First-principles data

Sr8Pd23MoO32 (I-4m2, tetragonal)
functional: HSE06
remark: the magnetic order is undecided
maximum on-site magnetic moment: 1.31 μB
saturation magnetization: 0.04 T

ordered Mg0.75Zn0.25Se (P-43m, cubic), (2 1 0) slab
functional: r²SCAN+rVV10
specific surface energy: 0.85 J/m^2

SrIn2P2 (P6_3/mmc, hexagonal), (10-11) slab
functional: r²SCAN+rVV10
remark: may be polar
specific surface energy: 0.95 J/m^2

Sc4Rh2In5 (P2/m), (100) surface
functional: r2SCAN
specific surface energy: 1.05 J/m^2

Zn15TcO16 (Cm)
functional: r2SCAN
V/N: 12.0 Å^3/atom

Fe3CrV4O16 (C2, monoclinic), (1 1 0) slab
functional: r²SCAN+U
specific surface energy: 0.46 J/m^2

RuIn15As16 (I-43m)
functional: HSE06
computed E_gap: 0.00 eV

ZnIn2GeN4 (Pmn2_1, orthorhombic)
functional: r2SCAN
density: 6.56 g/cm3
ΔE vs. competing phases: 21 meV per atom
cohesive energy (E_coh): 3.84 eV per atom

BaHfF6 (Cmme)
functional: HSE06
computed smallest direct band-gap energy Eg,dir: 9.58 eV

perovskite-type DyRh3B
functional: r2SCAN
remark: 4f moments left out; the magnetic order is undecided
maximum on-site magnetic moment: 0.19 μB
saturation magnetization: 0.09 T
absolute DOS spin polarization at EF: 3 %
ferromagnetic stabilization energy relative to the lowest competing magnetic order: 2 meV per magnetic atom

Cu2BeGeTe4 (I-4, tetragonal)
functional: a search for surface states (r²SCAN)
remark: a narrow gap among heavy atoms, without spin-orbit coupling
computed energy range of the band gap covered by surface states: 0.27 eV

Dy3ZrN4 (Cmmm, orthorhombic)
functional: r²SCAN+rVV10
density: 9.64 g/cm3
ΔE vs. competing phases: 4 meV per atom
total density of states (TDOS) at EF: 0.14 per eV per atom

Tl2F3 (C2/m, monoclinic)
functional: r2SCAN
K0: 25 GPa

ordered FeGa0.25Al0.75 (Pmmm, orthorhombic), (0 0 1) slab
functional: r2SCAN
specific surface energy: 1.71 J/m^2

PbGe3Se4 (Pm, monoclinic)
functional: r²SCAN with spin-orbit coupling
VBM spin splitting (r2SCAN): 58 meV
CBM spin splitting (r2SCAN): 264 meV
r2SCAN k-linear spin-splitting coefficient at the CBM: 1.08 eV Å
r2SCAN Rashba fraction of the CBM spin texture: 11 %
r²SCAN single-axis weight of the spin polarisation at the bottom of the conduction band: 79 %

NbRhSn (F-43m, cubic), (1 1 0) slab
functional: r²SCAN+rVV10
specific surface energy: 2.35 J/m^2